First-principles data

GeSi3O8 (P3221) by r2SCAN -> Fröhlich binding energy for holes 820 meV, large-polaron binding energy for electrons 166 meV
CaSnO3 (R-3), at 300 K by r2SCAN -> κph ∥ a 14 W/mK, b-axis lattice thermal conductivity 14 W/mK, κ_lat (c axis) 9.5 W/mK [measured: CaSnO3 (Pnma): thermal conductivity = 0.0333 W/(cm K) (ceramic, 338.6 K, sample density 5.08 g/cm3, water absorption 0.57%, longitudinal heat flow), thermal conductivity = 0.0327 W/(cm K), or 3.27 W/(m K) (ceramic, 318.7 K, sample density 5.08 g/cm3, water absorption 0.57%, longitudinal heat flow)]
MgAlO5P (P2_1/c) by r2SCAN -> average phonon frequency of the Mg atoms 317 cm^-1, average phonon frequency of the Al atoms 490 cm^-1, average phonon frequency of the P atoms 660 cm^-1, average phonon frequency of the O atoms 531 cm^-1
BeZnSe2 (I-42d), free holes by HSE06 + spin-orbit coupling -> thermoelectric power (TEP) at room temperature with doping of 1e+18 per cubic centimetre 493 μV K⁻¹, thermoelectric power (TEP) at room temperature with doping of 1e+19 per cubic centimetre 298 μV K⁻¹, thermoelectric power (TEP) at room temperature with doping of 1e+20 per cubic centimetre 129 μV K⁻¹, thermoelectric power (TEP) at room temperature with doping of 1e+21 per cubic centimetre 43 μV K⁻¹
Mg3ZnSe4 (P-43m) by r²SCAN+rVV10 and r²SCAN -> average ħω_LO 38 meV
Be2MgS3 (Cc) by r2SCAN -> root-mean-square displacement of magnesium atoms along a at 298 K 0.098 Å, r.m.s. amplitude of vibration of magnesium parallel to the b axis at 298 K 0.096 Å, rms thermal displacement of Mg atoms parallel to c at 298 K 0.101 Å, root-mean-square displacement of beryllium atoms along a at 298 K 0.094 Å, r.m.s. amplitude of vibration of beryllium parallel to the b axis at 298 K 0.092 Å, rms thermal displacement of Be atoms parallel to c at 298 K 0.095 Å
TaAgF6 (P4_2/mcm) by r2SCAN -> bulk modulus 41 GPa
CuK5Sb2 (R-3m) by r²SCAN+rVV10 -> lattice vibrational free energy at 50 K 16 meV per atom, lattice vibrational free energy at 100 K 8 meV per atom, lattice vibrational free energy at 200 K -24 meV per atom, lattice vibrational free energy at 298 K -68 meV per atom, lattice vibrational free energy at 600 K -247 meV per atom, lattice vibrational free energy at 1000 K -545 meV per atom